IrTi4Zr (space group C2/m) was studied in DFT-PBEsol, where its volume equals 16.7 Å³ per atom.
Zn on the Al site (Zn(Al)) in AlRu4Ta3 (space group P4/mmm) (1 in 4) was studied in DFT (r2SCAN), where its substitution energy equals 1.08 eV.
Within DFT-PBEsol, the (001) face of NbRh5Zr6 (space group Immm) (20.6 Å film) is found to have a density of states within about 0.2 eV of the Fermi level of 0.734 states/eV per atom.
Within WC, the (100) face of CdO5Zn4 (space group I-4) (3.7 Å film) is found to have an ionization potential of 6.10 eV.
NiO8Re2 (space group P-3m1) was studied in LAK, where its largest spin moment on one atom equals 1.727 μB.
Al5Ga3P2Sb6 (space group Pm) was studied in DFT (r2SCAN), where its volume equals 27.0 Å³ per atom.
Nb on the Hf site (Nb(Hf)) in GeHf2 (space group I4/mcm) (1 in 16) was studied in rev-vdW-DF2 (remark: doubtful: it includes the strain energy of another functional's geometry), where its substitution energy equals 0.49 eV.
A neutral Y-on-Ni antisite (site 2 of 4) in Y3Ni8Ag (space group Cm) (36-atom cell) was studied in hybrid DFT (HSE06), where its density of states within about 0.4 eV of the Fermi level equals 0.446 states/eV per atom.
Li3MgO (space group R-3m) was studied in r²SCAN-L, where its density of states within about 0.4 eV of the Fermi level equals 0.412 states/eV per atom.
Within r²SCAN+D3(BJ)-ATM, P on the Te site (P(Te)) in K2PtTe2 (space group C2/m) (1 in 14) is found to have a net spin moment of the cell of 1 μB and a largest spin moment on one atom of 0.295 μB.
Within DFT (r2SCAN), C on the N site (C(N)) (site 4 of 6) in N6TiVW4 (space group Pm) (1 in 12) is found to have a lattice constant a of 5.700 Å, a lattice constant b of 2.797 Å, a lattice constant c of 7.532 Å, a mean distance from the doped site to its 6 nearest neighbours of 2.161 Å and a change in volume per atom of 0.287 %.
Within PET-MAD-S 1.6 (machine-learned potential), the (110) face of PdRh4Ti5 (space group P4/mmm) (8.2 Å film) is found to have a surface energy of 1.96 J/m².
The (11-20) face of AsHf4P2Sb (space group P-6m2) (5.6 Å film) was studied in hybrid DFT (HSE06), where its calculated band gap equals 0.00 eV.
Mo on the Zr site (Mo(Zr)) in Hf2S2Se4Zr (space group P3m1) (1 in 4) was studied in r²SCAN+rVV10 (remark: doubtful), where its substitution energy equals 4.18 eV.
Within HSE12, a (11-20)-oriented slab of BaF6Ni (about 11 Å thick, with Br for the outermost F) (remark: doubtful: the run may have ended in a false, metastable or unconverged electronic or spin state) is found to have a largest spin moment on one atom of 1.869 μB.
Within hybrid DFT (HSE06), the (10-10) face of AuBa6Pt2 (space group P-31m) (6.8 Å film) is found to have a calculated band gap of 0.00 eV.
Within DFT-PBEsol, the (110) face of Pd8SSi2 (space group C2/m) (7.6 Å film) (remark: doubtful: the cells may differ in a second way, such as a distortion that only some of them made, so their differences needn't come from the stated change) is found to have a surface energy of 1.39 J/m².
Within hybrid DFT (HSE06), a neutral In-on-Zr antisite (In(Zr)) (14-fold site) in In2MnZr6 (space group P-62m) (27-atom cell, from the pure elements) (remark: doubtful: it includes the strain energy of another functional's geometry) is found to have a defect formation energy of -0.10 eV.
A neutral Si interstitial (Si(i)) in Si3Sn (space group P3m1) (48-atom cell, Si-rich) was studied in DFT-PBEsol, where its defect formation energy equals 1.62 eV.
The (100) face of CHfTi2 (space group Cmmm) (6.9 Å film) was studied in DFT (r2SCAN), where its surface energy equals 1.97 J/m².
Within hybrid DFT (HSE06), vanadium on the Cr site in Cr4HfZr (space group F-43m) (1 in 16) is found to have a substitution energy of -1.10 eV.
The (11-20) face of BaNiSn2 (space group R-3m) (4.3 Å film) was studied in hybrid DFT (HSE06), where its work function equals 3.17 eV.
Al substituting for Bi in rhombohedral Bi2Se3 (space group R-3m) (1 in 14) was studied in r²SCAN+rVV10, where its lattice constant a equals 4.111 Å, its lattice constant c equals 29.27 Å, its mean distance from the doped site to its 6 nearest neighbours equals 2.633 Å and its change in volume per atom equals -1.637 %.
Within r²SCAN+rVV10, Ca on the Zr site (Ca(Zr)) in Ruddlesden-Popper Ba2O4Zr (space group I4/mmm) (1 in 5) is found to have a net spin moment of the cell of 2 μB and a largest spin moment on one atom of 0.387 μB.